Calculated properties

When randomly distributed Al vacancies in OsAl (Pm-3m, #221) (defect-to-lattice-site ratio 6.1:100, corresponding to 12% of the aluminum positions) is calculated with DFT (PBEsol), the mass per unit volume is 13.6 g/cc and the volumetric strain with respect to the ideal crystal with an equal number of sites (error bar of at least 0.5 percentage points) is -2.8 %.
When polar orthorhombic (Pca21) Hf0.5Zr0.5O2 with Ce on 6.25% of the cation sites (stress-free, one quasi-random Hf15Zr15Ce2O64 cell) is calculated with r²SCAN+rVV10, the mass per unit volume is 8.169 g/cc and the effective polar phonon wavenumber is 301 1/cm.
We ran r²SCAN+rVV10 on wurtzite-type AlN with gallium substituted on 16.7% and lutetium on 16.7% of the cation sites (zero pressure, one Al32Ga8Lu8N48 SQS) and found that its mass per unit volume is 5.296 g/cc, its effective polar-mode frequency perpendicular to the c-axis is 604 1/cm and its effective frequency of polar phonons polarised along c is 536 1/cm.
When HfO2 in the tetragonal P42/nmc structure with Y replacing 12.5% of the cations, charge-balanced by vacancies on 3.12% of the O sites (in-plane cell vectors of the polar phase's (001) plane scaled by 0% biaxial strain, own orientation of lowest energy, one special quasi-random Hf28Y4O62 cell) is calculated with r²SCAN+rVV10 (remark: the tetragonal cell is distorted, and is tetragonal only on average), the mass per unit volume is 9.741 g/cc and the effective polar phonon wavenumber is 237 1/cm.
We ran r²SCAN+rVV10 on monoclinic ZrO2, space group P21/c, with Y on 6.25% and Nb on 6.25% of cation sites (in-plane cell vectors of the polar phase's (001) plane scaled by +2% biaxial strain, own orientation of lowest energy, one special quasi-random Zr28Y2Nb2O64 cell) and found that its mass per unit volume is 5.778 g/cc and its effective polar phonon wavenumber is 342 1/cm.
When wurtzite-type AlN with magnesium substituted on 16.7% and zirconium on 16.7% of the cation sites ((0001)-oriented film at -3% biaxial strain, single Al32Mg8Zr8N48 special quasirandom structure) is calculated with r²SCAN+rVV10, the mass per unit volume is 3.833 g/cc, the effective polar-mode frequency perpendicular to the c-axis is 617 1/cm and the effective frequency of polar phonons polarised along c is 532 1/cm.
When Sn:ZrO2, monoclinic P21/c, with Sn on 6.25% of cation sites and uncompensated V_O on 1.56% of O sites (zero pressure, one Zr30Sn2O63 SQS) is calculated with r²SCAN+rVV10, the mass per unit volume is 5.905 g/cc and the effective polar phonon wavenumber is 341 1/cm.
We ran r²SCAN+rVV10 on monoclinic (P21/c) Hf0.5Zr0.5O2 with Sc on 6.25% of the cation sites and compensating vacancies on 1.56% of the O sites (clamped to the polar phase's (111) plane at +3% biaxial strain, in its own lowest orientation, one quasi-random Hf15Zr15Sc2O63 cell) and found that its mass per unit volume is 7.854 g/cc and its effective polar phonon wavenumber is 336 1/cm.
When monoclinic ZrO2, space group P21/c, with Ti substituted on 18.8% of the cation sublattice (zero pressure, one Zr26Ti6O64 SQS) is calculated with r²SCAN+rVV10, the mass per unit volume is 5.602 g/cc and the effective polar phonon wavenumber is 335 1/cm.
When randomly placed Ni atoms on Al sites in Ni2Al3 (P-3m1) (6.0 per 100 lattice sites, or 10% of the Al sites) is calculated with DFT (PBEsol), the mass per unit volume is 5.20 g/cc and the volumetric strain with respect to the ideal crystal with an equal number of sites (error bar of at least 0.5 percentage points) is -1.3 %.
We ran r²SCAN+rVV10 on Ga-doped wurtzite Al0.67Sc0.33N with Ga on 8.33% of cation sites ((0001)-oriented film at -3% biaxial strain, single Al28Sc16Ga4N48 special quasirandom structure) and found that its mass per unit volume is 3.721 g/cc, its effective polar-mode frequency perpendicular to the c-axis is 628 1/cm and its effective frequency of polar phonons polarised along c is 551 1/cm.
We ran rev-vdW-DF2 on solid Ru(C5H4SiMe3)2 (C5H4SiMe3 has SMILES C[Si](C)(C)c1cc[cH-]c1) (molecular crystal, space group P21/c, 2 formula units per primitive cell, hypothetical packing copied from the Fe analogue) and found that its volumetric mass density is 1.512 g/cc and its length of the unique-axis lattice vector is 7.872 Å.